formula  space group  method  remark  heat of formation [eV/atom]  expt.
HfMoGe  Pnma  rev-vdW-DF2  doubtful: it includes the strain energy of another functional's geometry  -0.52  -
ordered Zn0.2Cd0.8S  I-4  LDA  doubtful: it includes the strain energy of another functional's geometry  -0.77  -
Ni1 Si1 Ta1  P-62m  r2SCAN  -  -0.61  -
IrNiCu5  Cm  r2SCAN-L  doubtful: it includes the strain energy of another functional's geometry  0.07  -
Cu1 Nb1 O3  P-1  HSE06  doubtful: it includes the strain energy of another functional's geometry  -1.99  -
MgPtPd4  Cmmm  HSE06  doubtful: it includes the strain energy of another functional's geometry  -0.44  -
SrCa8Mg4  I4/mmm  rMS-RPBEl  doubtful: it includes the strain energy of another functional's geometry  0.00  -
Sr2TaNO3  Cmcm  PBEsol  -  -2.64  -
Co2 Ge2 Ni5 Ru1 Si6  P1  MACE-MPA-0 (machine-learned potential)  -  -0.44  -
Ge2 Mg1 O5  C2/c  PBEsol  -  -2.03  -
B2 Pd2 Pt1  C2  r2SCAN  -  -0.21  -
MgSc3Ni2  P4/mmm  SevenNet-l3i5 (machine-learned potential)  -  -0.37  -
Ta5 Ti1 W6  Immm  vdW-DF3-opt2  doubtful: it includes the strain energy of another functional's geometry  -0.08  -
Ag1 Al3 Co2  P4/mmm  LDA  doubtful: it includes the strain energy of another functional's geometry  -0.49  -
Hg2 S6 Se1 Te1 Zn6  Pm  r2SCAN  doubtful: it includes the strain energy of another functional's geometry  -0.70  -
La2 Na1 Se4 Tl1  P2/m  PBEsol  -  -1.54  -
Ag1 Ga1 Zn2  R3m  r2SCAN+D4  -  0.03  -
S2 V3  I4/mmm  MS-B86bl  doubtful: it includes the strain energy of another functional's geometry  -0.67  -
Ca3PdIn3Sn2  P-62m  r2SCAN  -  -0.69  -
I2 N2 S1  P21/c  rev-vdW-DF2  -  0.41  -
zirconium dibromide  R-3  PBEsol  -  -1.41  ZrBr2 (phase not stated): formation enthalpy = -96.7 kcal/mol, or -1.4 eV/atom (298 K)
Mn1 Ti2 V2  I4/mmm  PBEsol  -  -0.10  -
Ge2 Si1 Ta3 V3  P-62m  SevenNet-l3i5 (machine-learned potential)  -  -0.45  -
Ag2 Cd1 S2 Se2 Sn1  Fmm2  PBEsol  -  -0.32  -
Mo6 Nb2 W1  C2/m  MACE-MPA-0 (machine-learned potential)  -  -0.07  -
Al1 As2 Ga2 P1  Imm2  LDA  doubtful: it includes the strain energy of another functional's geometry  -0.39  -
Bi5 Hf4 Sb3  Fmm2  r2SCAN  -  -0.19  -
Pt4 Ta1  I4/m  PBEsol  -  -0.57  -
Cd1 Ge1 In2 N4  I-42m  MACE-MPA-0+D3(BJ) (machine-learned potential)  -  -0.07  -
Ag2 Ba1 Zn2  I4/mmm  r2SCAN+SOC  -  -0.20  -
Au4 Hf1 Hg1  C2/m  HSE06  -  -0.29  -
Mg3Ag2Ga4Al2  P-3m1  HSE06  doubtful: it includes the strain energy of another functional's geometry  -0.07  -